DFT results

Q: What does PET-OMAD-S+D3(BJ) (machine-learned potential) give for TiCl$_{4}$ (space group I$\bar{4}$2m, no. 121) (remark: without LO-TO splitting)?
A: The highest phonon wavenumber at q = 0 (without LO–TO splitting) is 481 cm-1.

Task: estimate the PBEsol result for ordered GaAs$_{0.5}$Sb$_{0.5}$ (space group Cm, no. 8) (uniaxial [100] strain of +3%, laterally clamped) (remark: without LO-TO splitting).
Answer: highest phonon wavenumber at q = 0 (without LO–TO splitting) 240 cm-1

Task: estimate the r2SCAN result for CuW (space group P4/mmm, no. 123) (fixed WIr cell).
Answer: room-temperature resistivity 20.0 μΩ·cm

Q: What does MS-PBEl give for tetragonal CsO$_{2}$?
A: The average DOS within approximately ±0.2 eV of the Fermi level is 2.583 states/eV per atom and the mean Fermi velocity ⟨v$_{F}$⟩ is 0.759 10⁵ m/s.

Task: estimate the HSEsol result for AlAgTa (space group Imma, no. 74).
Answer: cell volume per atom 15.9 Å³/atom

Q: What does SevenNet-l3i5 (machine-learned potential) give for GaAg$_{8}$ (space group I4/mmm, no. 139)?
A: The formation energy per atom is -0.01 eV/atom.

Task: estimate the LAK result for PdCo$_{4}$Fe (space group P3m1, no. 156) (fixed FeCo$_{4}$Ni cell).
Answer: average DOS within approximately ±0.2 eV of the Fermi level 0.630 states/eV per atom, spin polarisation near the Fermi level -62.02 % and largest atomic spin magnetic moment 2.810 μB

Q: What does PET-MAD-S 1.6 (machine-learned potential) give for InCu$_{5}$ (space group R32, no. 155)?
A: The cell volume per atom is 13.0 Å³/atom.

Task: estimate the LDA result for In3GaS3Se3 (space group R3).
Answer: cell volume per atom 22.2 Å³/atom

Q: What does PBEsol give for NiNb (space group P4/mmm, no. 123) (fixed VNi cell) (remark: without LO-TO splitting)?
A: The highest phonon wavenumber at q = 0 (without LO–TO splitting) is 347 cm-1.

Q: What does PBEsol give for Ga$_{3}$P$_{2}$Sb (space group I$\bar{4}$m2, no. 119) (ε$_{biax}$ = +0.8% in the (001) plane)?
A: The strain energy per atom is 0.938 meV/atom and the mean in-plane stress (negative in compression) is 0.912 GPa.

Q: What does PET-OMat-S (machine-learned potential) give for FeZr$_{3}$O (space group Pm$\bar{3}$m, no. 221) (remark: not the ground state)?
A: The bulk modulus K is 128 GPa.

Q: What does PBEsol give for BiAg$_{3}$Se$_{4}$ (space group C2/m, no. 12)?
A: The average DOS within approximately ±0.2 eV of the Fermi level is 0.383 states/eV per atom.

Q: What does HSE06 give for NbHfC (space group R3m, no. 160) (fixed TiNbC cell)?
A: The calculated electronic band gap is 0.00 eV.

Q: What does PBEsol give for CuRhTe$_{4}$ (space group P2/m, no. 10) (uniaxial strain ∥ [100]: -0.8%)?
A: The cell volume per atom is 23.6 Å³/atom.

Q: What does r2SCAN give for AlBN$_{2}$ (space group Pmc2$_{1}$, no. 26) (ε$_{biax}$ = +0.5% in the (001) plane)?
A: The cell volume per atom is 8.1 Å³/atom.

Task: estimate the HSE06+D3(BJ) result for Ga$_{2}$AlInTeSe$_{3}$ (space group Cm, no. 8) (ε$_{biax}$ = +1.6% in the (100) plane).
Answer: calculated lowest direct bandgap 1.122 eV, strain energy per atom 4.192 meV/atom and mean in-plane stress (negative in compression) 1.567 GPa

Task: estimate the PBEsol+DMFT result for ZnNiBa (space group P6$_{3}$/mmc, no. 194).
Answer: maximum PM-phase persistent d-shell moment 0.026 μB, max. instantaneous d moment 0.833 μB and quasiparticle mass renormalization 1.086

Task: estimate the r2SCAN+D3(BJ) result for PSeCl (space group R3m, no. 160).
Answer: hole conductivity effective mass (directional harmonic mean) 0.722 m_e

Q: What does r2SCAN give for Ir$_{2}$Mn (space group Cmmm, no. 65) (uniaxial [010] strain of +3.6%, laterally clamped)?
A: The average DOS within approximately ±0.2 eV of the Fermi level is 0.976 states/eV per atom, the spin polarisation near the Fermi level is 52.24 % and the largest atomic spin magnetic moment is 3.600 μB.

Q: What does LDA give for GaTlSSe (space group P6$_{3}$mc, no. 186) (ε$_{biax}$ = +3.6% in the (0001) plane) (remark: without LO-TO splitting)?
A: The highest phonon wavenumber at q = 0 (without LO–TO splitting) is 268 cm-1.

Q: What does r2SCAN give for ullmannite-type IrSbSe?
A: The isotropic shear modulus μ (Hill approximation) is 90.39 GPa, the Young's modulus E in the Hill approximation is 224.1 GPa, the C11 is 293.8 GPa, the C12 is 67.99 GPa and the C44 is 77.87 GPa.

Q: What does PBEsol give for Mo$_{6}$Ta (space group R$\bar{3}$m, no. 166)?
A: The calculated electronic band gap is 0.00 eV.

Q: What does PBEsol give for In$_{2}$AgLa (space group R3m, no. 160)?
A: The bulk modulus K is 64 GPa.

Q: What does TASK give for LaTeF (space group P$\bar{6}$m2, no. 187)?
A: The electron effective mass is 0.36 m_e.

Task: estimate the PBEsol result for Ru$_{6}$Zr$_{2}$HfSc$_{3}$ (space group Immm, no. 71).
Answer: polycrystalline P-wave velocity 5.650 km s⁻¹, transverse sound velocity v$_{t}$ of the polycrystalline aggregate 3.024 km s⁻¹ and Debye temperature from elastic wave velocities 396.7 K

Q: What does PBEsol give for CuZrMg$_{2}$ (space group P4/mmm, no. 123) (remark: without LO-TO splitting)?
A: The highest phonon wavenumber at q = 0 (without LO–TO splitting) is 250 cm-1.

Q: What does HISS give for Al$_{3}$Hf$_{6}$CN$_{2}$ (space group C2/m, no. 12)?
A: The calculated electronic band gap is 0.00 eV.

Task: estimate the N12 result for AuPtNb$_{2}$ (space group I4/mmm, no. 139).
Answer: formation energy per atom -0.32 eV/atom

Task: estimate the r2SCAN result for Ti3Fe2Zn (space group P4/mmm) (at 2.5 GPa) (remark: without LO-TO splitting).
Answer: highest phonon wavenumber at q = 0 (without LO–TO splitting) 363 cm-1

Q: What does r2SCAN+D4 give for InSbTe$_{3}$ (space group R3m, no. 160)?
A: The cell volume per atom is 32.4 Å³/atom.

Task: estimate the PBEsol result for SrGeN$_{2}$ (space group I$\bar{4}$2d, no. 122).
Answer: Debye temperature from elastic wave velocities 446.6 K